scalar-relativistic MP2 gives a pair of neutral Rb and Lu atoms in vacuum (lowest state found, E(AB) − E(A) − E(B)) (remark: not checked against measurements) an E$_{int}$ at R = 1.6 Å of 22.25 eV, an E$_{int}$ at R = 1.8 Å of 11.46 eV, an E$_{int}$ at R = 2 Å of 6.347 eV, an E$_{int}$ at R = 2.2 Å of 3.871 eV, an E$_{int}$ at R = 2.4 Å of 2.416 eV and an E$_{int}$ at R = 2.6 Å of 1.583 eV. scalar-relativistic Hartree-Fock predicts that an isolated pair of neutral N and Ga atoms (lowest electronic state found, relative to the separate atoms) (remark: not checked against measurements) has an E$_{int}$ at R = 0.4 Å of 864.1 eV, an E$_{int}$ at R = 0.45 Å of 605.7 eV, an E$_{int}$ at R = 0.5 Å of 433.4 eV, an E$_{int}$ at R = 0.6 Å of 236.4 eV, an E$_{int}$ at R = 0.7 Å of 138.4 eV and an E$_{int}$ at R = 0.8 Å of 84.87 eV. scalar-relativistic PBE0 gives a pair of neutral B and Pb atoms in vacuum (lowest state found, E(AB) − E(A) − E(B)) (remark: not checked against measurements; lacks spin-orbit coupling, which matters here) an E$_{int}$ at R = 1.4 Å of 8.893 eV, an E$_{int}$ at R = 1.5 Å of 4.939 eV, an E$_{int}$ at R = 1.6 Å of 2.299 eV, an E$_{int}$ at R = 1.8 Å of -0.694 eV and an E$_{int}$ at R = 2 Å of -2.164 eV. scalar-relativistic Hartree-Fock predicts that an isolated pair of neutral Tc and Hg atoms (lowest electronic state found, relative to the separate atoms) (remark: not checked against measurements) has an E$_{int}$ at R = 2.6 Å of 1.153 eV.